First-principles data

formula & symmetry & functional & result \\
\hline
pentavanadium octasulfide & C2/m & DFT-r2SCAN & relative change in cell parameter a (%) for a relative volume change of 1% 0.42; percent change in lattice parameter b per 1% change in volume 0.30; percent change in lattice parameter c per 1% change in volume 0.35 \\
rubidium cobalt trichloride & P6$_{3}$/mmc & r2SCAN+U+rVV10 & relative change in cell parameter a (%) for a relative volume change of 1% 0.37; percent change in lattice parameter c per 1% change in volume 0.27 \\
barium nickel tantalate & P-3m1 & r2SCAN+U & relative change in cell parameter a (%) for a relative volume change of 1% 0.34; percent change in lattice parameter c per 1% change in volume 0.33 \\
dicalcium diborate & P2$_{1}$2$_{1}$2$_{1}$ & DFT-r2SCAN & relative change in cell parameter a (%) for a relative volume change of 1% 0.51; percent change in lattice parameter b per 1% change in volume 0.23; percent change in lattice parameter c per 1% change in volume 0.26 \\
Sr$_{2}$CoO$_{4}$ & I4/mmm & r2SCAN+U & relative change in cell parameter a (%) for a relative volume change of 1% 0.38; percent change in lattice parameter c per 1% change in volume 0.25 \\
lutetium digermanate & P4$_{1}$2$_{1}$2 & DFT-r2SCAN & relative change in cell parameter a (%) for a relative volume change of 1% 0.34; percent change in lattice parameter c per 1% change in volume 0.33 \\
MoFe2B4 & Immm & DFT-r2SCAN & relative change in cell parameter a (%) for a relative volume change of 1% 0.30; percent change in lattice parameter b per 1% change in volume 0.35; percent change in lattice parameter c per 1% change in volume 0.35 \\
Ti$_{2}$VO$_{6}$ & Pnnm & r2SCAN+U & relative change in cell parameter a (%) for a relative volume change of 1% 0.62; percent change in lattice parameter b per 1% change in volume 0.21; percent change in lattice parameter c per 1% change in volume 0.17 \\
BaNd2PtO5 & P4/mbm & DFT-r2SCAN & relative change in cell parameter a (%) for a relative volume change of 1% 0.36; percent change in lattice parameter c per 1% change in volume 0.29 \\
Cu$_{2}$InBS$_{4}$ & I-4 & DFT-r2SCAN & relative change in cell parameter a (%) for a relative volume change of 1% 0.37; percent change in lattice parameter c per 1% change in volume 0.26 \\
NaSn$_{2}$Cl$_{5}$ & Pnnm & r2SCAN+rVV10 & relative change in cell parameter a (%) for a relative volume change of 1% 0.49; percent change in lattice parameter b per 1% change in volume 0.24; percent change in lattice parameter c per 1% change in volume 0.27 \\
Ba$_{2}$Mg$_{2}$B$_{2}$TeO$_{10}$ & Cmce & DFT-r2SCAN & relative change in cell parameter a (%) for a relative volume change of 1% 0.51; percent change in lattice parameter b per 1% change in volume 0.26; percent change in lattice parameter c per 1% change in volume 0.23 \\
Ca$_{2}$ZrTiGe$_{2}$O$_{10}$ & P-1 & DFT-r2SCAN & relative change in cell parameter a (%) for a relative volume change of 1% 0.42; percent change in lattice parameter b per 1% change in volume 0.19; percent change in lattice parameter c per 1% change in volume 0.37 \\
layered lithium niobite & - & DFT-r2SCAN & relative change in cell parameter a (%) for a relative volume change of 1% 0.24; percent change in lattice parameter c per 1% change in volume 0.52 \\
Ba$_{3}$Si$_{6}$O$_{9}$N$_{4}$ & P3 & DFT-r2SCAN & relative change in cell parameter a (%) for a relative volume change of 1% 0.23; percent change in lattice parameter c per 1% change in volume 0.53 \\
Mo$_{2}$CoB$_{2}$ & Immm & DFT-r2SCAN & relative change in cell parameter a (%) for a relative volume change of 1% 0.31; percent change in lattice parameter b per 1% change in volume 0.34; percent change in lattice parameter c per 1% change in volume 0.35 \\
CaNiGe & P4/nmm & DFT-r2SCAN & relative change in cell parameter a (%) for a relative volume change of 1% 0.28; percent change in lattice parameter c per 1% change in volume 0.44 \\
β-NaFeO2-type magnesium silicon nitride & - & DFT-r2SCAN & relative change in cell parameter a (%) for a relative volume change of 1% 0.35; percent change in lattice parameter b per 1% change in volume 0.29; percent change in lattice parameter c per 1% change in volume 0.36 \\
Sr$_{5}$CaO$_{6}$ & C2/m & DFT-r2SCAN & relative change in cell parameter a (%) for a relative volume change of 1% 0.33; percent change in lattice parameter b per 1% change in volume 0.34; percent change in lattice parameter c per 1% change in volume 0.33 \\
La$_{2}$TeI$_{2}$ & R-3m & r2SCAN+rVV10 & relative change in cell parameter a (%) for a relative volume change of 1% 0.25; percent change in lattice parameter c per 1% change in volume 0.51 \\
Pb$_{3}$Ga$_{3}$SbSi$_{2}$O$_{14}$ & P321 & DFT-r2SCAN & relative change in cell parameter a (%) for a relative volume change of 1% 0.38; percent change in lattice parameter c per 1% change in volume 0.24 \\
pentatitanium trisilicide & I4/mcm & DFT-r2SCAN & relative change in cell parameter a (%) for a relative volume change of 1% 0.27; percent change in lattice parameter c per 1% change in volume 0.47 \\
MnTa$_{4}$S$_{8}$ & P6$_{3}$/mmc & DFT-r2SCAN & relative change in cell parameter a (%) for a relative volume change of 1% 0.18; percent change in lattice parameter c per 1% change in volume 0.65 \\
Mn5Si3-type Zr$_{5}$Si$_{3}$ & P6$_{3}$/mcm & DFT-r2SCAN & relative change in cell parameter a (%) for a relative volume change of 1% 0.30; percent change in lattice parameter c per 1% change in volume 0.40 \\
Sn7Te10 & R-3m & r2SCAN+rVV10 & relative change in cell parameter a (%) for a relative volume change of 1% 0.15; percent change in lattice parameter c per 1% change in volume 0.69 \\
tetragonal MnFeAs & P4/nmm & DFT-r2SCAN & relative change in cell parameter a (%) for a relative volume change of 1% 0.37; percent change in lattice parameter c per 1% change in volume 0.25 \\
YRuO3 & Pnma & DFT-r2SCAN & relative change in cell parameter a (%) for a relative volume change of 1% 0.09; percent change in lattice parameter b per 1% change in volume 0.39; percent change in lattice parameter c per 1% change in volume 0.52 \\
CoGaGe & P4/nmm & DFT-r2SCAN & relative change in cell parameter a (%) for a relative volume change of 1% 0.40; percent change in lattice parameter c per 1% change in volume 0.20 \\
triclinic cupric tungstate & - & DFT-r2SCAN & relative change in cell parameter a (%) for a relative volume change of 1% 0.53; percent change in lattice parameter b per 1% change in volume 0.16; percent change in lattice parameter c per 1% change in volume 0.46 \\
In$_{3}$GaN$_{4}$ & Cm & DFT-r2SCAN & relative change in cell parameter a (%) for a relative volume change of 1% 0.33; percent change in lattice parameter b per 1% change in volume 0.36; percent change in lattice parameter c per 1% change in volume 0.32 \\
Ti$_{5}$Ga$_{3}$ & I4/mcm & DFT-r2SCAN & relative change in cell parameter a (%) for a relative volume change of 1% 0.30; percent change in lattice parameter c per 1% change in volume 0.40 \\
B19 MoRh & - & DFT-r2SCAN & relative change in cell parameter a (%) for a relative volume change of 1% 0.30; percent change in lattice parameter b per 1% change in volume 0.34; percent change in lattice parameter c per 1% change in volume 0.36 \\